First-principles data

Formula  Case  Theory  Remark  ⁷¹Ga QCC (C_Q) [MHz]  Asymmetry η_Q of the quadrupole coupling tensor
amorphous InGaZnO₄  Ga atom (bonded to 5 O; 3.37 Å from the defect) at interstitial H (charge -1; as a hydroxyl; nearest metals Zn at 2.4 Å, Ga at 2.7 Å, In at 2.8 Å, In at 2.9 Å and Zn at 3.3 Å)  r2SCAN  such values missed their lab check; a learned potential made the glass; metals trap two of the electrons, and in HSE06 such forms are almost never as stable as charge +1; includes a lasting rearrangement of the glass  13.9  0.89